## NbAl2 (P6/mmm)
DFT-PBEsol results
mean atomic volume: 16.0 Å³ per atom

## ZrHfSe3Te (P3m1), +1% biaxial strain parallel to (0001)
r2SCAN+D3(BJ) results
mean atomic volume: 27.0 Å³ per atom